Within r²SCAN, Bi replacing Sn in MgSnPAs (I212121) (1/8 substitution) is found to have a length of lattice vector a of 5.965 Å, a length of lattice vector b of 6.043 Å, a lattice constant c of 11.81 Å, a mean dopant-site bond length (CN = 4) of 2.744 Å and an atomic volume change ΔΩ/Ω_0 of 1.245 %.
Within GAM, a (100)-oriented surface of Fe-Pt-Ni compound Fe3Pt2Ni (C2/m) (d_slab = 19.2 Å) is found to have a theoretical bandgap of 0.00 eV.